Simulation summary

Task: estimate the DFT (PBEsol) result for Mn₂Fe₃GaS₈ (space group R3̄m).
Answer: calculated band gap 0.0 eV

Q: What does PBEsol+DMFT give for Mo5Ni6Al (space group Immm)?
A: The calculated band gap is 0.0 eV.